formula  space group  case  functional  remark  result
K2PtH4  I4/mmm  -1.6% uniaxial strain along [100]  DFT (PBEsol)  -  unit-cell edge length c 7.715 Å; density 3.720 g cm⁻³; mean NN distance 1.979 Å; shortest center-to-vertex distance in the K coordination polyhedron 2.796 Å; first-shell K bond distance (max.) 2.810 Å; average Poisson strain 0.444 %
HfS$_2$ (hafnium disulfide)  P6$_3$/mmc, no. 194  -  LDA (VWN)  doubtful: it includes the strain energy of another functional's geometry  E − E_1T 210.7 meV per atom